DFT results

[r2SCAN+rVV10] otherwise H-saturated Ge(001)(2×1), reaction GeCl3* + H* → GeCl2* + HCl(g) (elimination from an adsorbed fragment; the group's Cl leaves with the other site's H) at neighbouring atoms of two dimers in one row (Ge-GeCl3 and Ge-H), 2.56 nm² cell: TS distance between the Cl and H atoms that become bonded = 1.39 Å, TS bond length of the Ge–Cl bond that is cleaved = 3.06 Å, TS bond length of the Ge–H bond that is cleaved = 2.02 Å, lower bound on the size of the imaginary frequency along the reaction coordinate at the TS = 98 cm⁻¹